DFT results

Task: estimate the PET-OMAD-S (machine-learned potential) result for Al6WTi (P4/mmm) (biaxially strained by -2.4% in the (001) plane, cell otherwise fixed) (remark: without LO-TO splitting).
Answer: top optical phonon 404 cm⁻¹

Task: estimate the PET-OMAD-S (machine-learned potential) result for ZnNaAs (P4/nmm).
Answer: energy of formation -0.40 eV per atom

Task: estimate the HSE06 result for WSe2 (P63/mmc) (on the lattice of HfSe2).
Answer: calculated smallest direct gap 1.084 eV
Experimentally, unstrained WSe2 (2H, P63/mmc) has a smallest direct gap of 1.71 eV (77 K, A exciton transition energy, exciton binding not added).

Q: What does PBEsol give for ordered Si0.25Ge0.75C (P-43m) ((111) in-plane biaxial strain of +3%) (remark: without LO-TO splitting)?
A: The top optical phonon is 745 cm⁻¹.

Task: estimate the PET-MAD-S 1.6 (machine-learned potential) result for InGaSb2 (P3m1).
Answer: elastic constant C44 20.16 GPa, Poisson's ratio (Hill average) 0.266, Vickers hardness (empirical estimate) 3.718 GPa, longitudinal speed of sound in a polycrystal 3.729 km/s, transverse speed of sound in a polycrystal 2.105 km/s and elastic Debye temperature 219.6 K

Q: What does GW (G0W0@PBE) give for C40 CrSi2 (P6_222) (uniaxial strain ε = +2% along [0001])?
A: The calculated smallest direct gap is 0.755 eV.
Experimentally, unstrained CrSi2 (P6222) has a smallest direct gap of 0.67 eV (optical absorption).

Q: What does PBE give for Ga2PBr (P3m1)?
A: The density of states within about 0.4 eV of the Fermi level is 0.142 states/eV per atom.

Task: estimate the PBE result for SnGe2SeTe2 (Imm2) (+2.4% biaxial strain in the (001) plane).
Answer: lattice constant a 4.316 Å, lattice constant b 6.229 Å, lattice constant c 13.06 Å, density 5.657 g/cm³, mean distance to the nearest neighbour 2.848 Å and shortest distance from Ge to its first shell of neighbours 2.840 Å